Computed values

The 193Ir Mössbauer spectrum of Ir3Rh3W2 [P-6m2, hexagonal] was studied in DFT (r2SCAN), where its quadrupolar splitting for Ir equals -0.62 mm/s, its EFG tensor eigenvalue Vzz for Ir equals -3.53 ×10²¹ V/m² and its asymmetry parameter η of the Ir EFG tensor equals 0.94.

Within DFT (r2SCAN), the 193Ir Mössbauer spectrum of IrSc3 [Pnma, orthorhombic] is found to have a quadrupolar splitting for Ir of 3.89 mm/s, an EFG tensor eigenvalue Vzz for Ir of 21.9 ×10²¹ V/m² and an asymmetry parameter η of the Ir EFG tensor of 0.99.

Within DFT (r2SCAN), the 193Ir Mössbauer spectrum of IrPd3Na3O8 [C2/m, monoclinic] is found to have a quadrupolar splitting for Ir of 6.64 mm/s, an EFG tensor eigenvalue Vzz for Ir of 42.5 ×10²¹ V/m² and an asymmetry parameter η of the Ir EFG tensor of 0.28.

Within r2SCAN+rVV10, the 193Ir Mössbauer spectrum of IrI2Br [C2/m] is found to have a quadrupolar splitting for Ir of 0.70 mm/s, an EFG tensor eigenvalue Vzz for Ir of 4.34 ×10²¹ V/m² and an asymmetry parameter η of the Ir EFG tensor of 0.57.

Within DFT (r2SCAN), the 193Ir Mössbauer spectrum of Mn6Co5Ir [Immm] is found to have a quadrupolar splitting for Ir of 0.32 mm/s, an EFG tensor eigenvalue Vzz for Ir of 2.01 ×10²¹ V/m² and an asymmetry parameter η of the Ir EFG tensor of 0.49.

Within DFT (r2SCAN), the 193Ir Mössbauer spectrum of ZnPtIrLa2 [P4/nmm, tetragonal] is found to have a quadrupolar splitting for Ir of 1.98 mm/s, an EFG tensor eigenvalue Vzz for Ir of 12.8 ×10²¹ V/m² and an asymmetry parameter η of the Ir EFG tensor of 0.00.

Within DFT (r2SCAN), the 197Au Mössbauer spectrum of La2Pd15Au2 [R-3m] is found to have a quadrupolar splitting for Au of 1.10 mm/s, an EFG tensor eigenvalue Vzz for Au of 10.4 ×10²¹ V/m² and an asymmetry parameter η of the Au EFG tensor of 0.00.

The 193Ir Mössbauer spectrum of MgIrAuZn [Pmmm] was studied in DFT (r2SCAN), where its quadrupolar splitting for Ir equals 1.59 mm/s, its EFG tensor eigenvalue Vzz for Ir equals 9.90 ×10²¹ V/m² and its asymmetry parameter η of the Ir EFG tensor equals 0.50.

The 197Au Mössbauer spectrum of GaAu2AgTe4 [I-42m, tetragonal] was studied in r2SCAN+rVV10, where its quadrupolar splitting for Au equals -0.21 mm/s, its EFG tensor eigenvalue Vzz for Au equals -2.01 ×10²¹ V/m² and its asymmetry parameter η of the Au EFG tensor equals 0.00.

The 197Au Mössbauer spectrum of Mg8RhAu2 [C2/m] was studied in DFT (r2SCAN), where its quadrupolar splitting for Au equals 1.39 mm/s, its EFG tensor eigenvalue Vzz for Au equals 12.3 ×10²¹ V/m² and its asymmetry parameter η of the Au EFG tensor equals 0.64.

The 193Ir Mössbauer spectrum of IrTlO3 [R-3, rhombohedral] was studied in r2SCAN+rVV10, where its quadrupolar splitting for Ir equals -2.75 mm/s, its EFG tensor eigenvalue Vzz for Ir equals -17.9 ×10²¹ V/m² and its asymmetry parameter η of the Ir EFG tensor equals 0.00.

Within DFT (r2SCAN), the 193Ir Mössbauer spectrum of IrFe2W [P4/mmm, tetragonal] is found to have a quadrupolar splitting for Ir of 1.70 mm/s, an EFG tensor eigenvalue Vzz for Ir of 11.0 ×10²¹ V/m² and an asymmetry parameter η of the Ir EFG tensor of 0.00.